AsTeSe2 in P1, (-111) surface | r2SCAN+rVV10 | surface energy σ: 0.15 J m⁻²
CeTl2Se3 in P2_1/m, (100) slab | r2SCAN+rVV10 | surface energy σ: 0.27 J m⁻²
La2CaSb2 in I4/mmm, (112) slab | r2SCAN+rVV10 | surface energy σ: 0.68 J m⁻²
Co5Mn2SiB2 in P4/mbm, (211) slab | DFT-r2SCAN | surface energy σ: 2.72 J m⁻²